DFT results

## half-Heusler TiNiSn (F-43m)
r2SCAN meta-GGA results
CBM effective mass: 0.86 mₑ
experiment: electron mass 1.9 m_e (half-Heusler, polycrystal, 1.3e+19 carriers per cm³, 298 K, density-of-states, derived from Seebeck coefficient and carrier density, minor Ti6Sn5 and Sn phases, Seebeck and Hall)